Ga atom inserted into amorphous ZrB2, relaxed from the largest voids, site-averaged by PBEsol on r2SCAN geometries (remark: the same calculation in r2SCAN missed its lab check; a learned potential made the glass; single hops understate the barrier to diffusion) -> lowest hopping barrier (single jump) 1.84 eV, insertion energy at the transition state of the easiest hop, with respect to bulk Ga 2.28 eV
Li atom inserted into amorphous Ta39Al14N47, relaxed from the largest voids, site-averaged by RPBE on r2SCAN geometries (remark: the same calculation in r2SCAN missed its lab check; a learned potential made the glass; other atoms move most in some hops; single hops understate the barrier to diffusion) -> lowest hopping barrier (single jump) 1.15 eV, insertion energy at the transition state of the easiest hop, with respect to bulk Li 1.00 eV
an extra Zr atom in amorphous Zr41Si11N48, relaxed from the largest voids, mean over sites by r²SCAN (remark: this method missed its lab check; a learned potential made the glass; other atoms move most in some hops; some hops don't start from their lowest state; the glass settled further at some sites; single hops understate the barrier to diffusion) -> lowest hopping barrier (single jump) 1.31 eV, insertion energy at the transition state of the easiest hop, with respect to bulk Zr 0.82 eV
an extra Au atom in amorphous TiB2, relaxed from the largest voids, mean over sites by RPBE on r2SCAN geometries (remark: the same calculation in r2SCAN missed its lab check; a learned potential made the glass; the glass settled further at some sites; some hops end in hardly any well; single hops understate the barrier to diffusion) -> lowest hopping barrier (single jump) 2.31 eV, insertion energy at the transition state of the easiest hop, with respect to bulk Au 3.24 eV
an extra Ti atom in amorphous Ru50Zr50, relaxed from the largest voids, mean over sites by RPBE on r2SCAN geometries (remark: the same calculation in r2SCAN missed its lab check; a learned potential made the glass; some hops end in hardly any well; single hops understate the barrier to diffusion) -> lowest hopping barrier (single jump) 1.11 eV